r²SCAN-D4//ωB97X-D3(BJ) gives an intermediate in the gas-phase formation of MoO<sub>2</sub>BrCl and BBr<sub>2</sub>Cl from MoO<sub>2</sub>Cl<sub>2</sub> and BBr<sub>3</sub> via ligand exchange (singlet, with both the old and the new bonds) (remark: not checked against measurements) a relative enthalpy at 298 K (vs. separated reactants) of 30.5 kJ mol⁻¹.
ωB97M-V//ωB97X-D3(BJ) gives the reactant complex (RC) of the protolysis Rh(OH)<sub>2</sub>Cl(g) + H<sub>2</sub>O(g) → Rh(OH)<sub>3</sub>(g) + HCl(g) (singlet) (remark: not checked against measurements) a relative enthalpy at 298 K (vs. separated reactants) of -69.9 kJ mol⁻¹.
ωB97M-V//ωB97X-D3(BJ) gives the reactant complex of the gas-phase abstraction Rh(EtCp)(chd) + OH → Rh(cyclo[C(CH2CH2)CHCHCHCH])(chd) + H2O (doublet; chd: 1,3-cyclohexadiene) (remark: not checked against measurements) a relative enthalpy at 298 K (vs. separated reactants) of -72.6 kJ mol⁻¹.
ωB97M-V//ωB97X-D3(BJ) predicts that the pre-reaction complex of the gas-phase silylation MoI<sub>4</sub> + SiH<sub>2</sub>Cl<sub>2</sub> → Mo(SiHCl<sub>2</sub>)I<sub>3</sub> + HI (triplet) (remark: not checked against measurements) has a relative enthalpy at 298 K (vs. separated reactants) of -10.8 kJ mol⁻¹.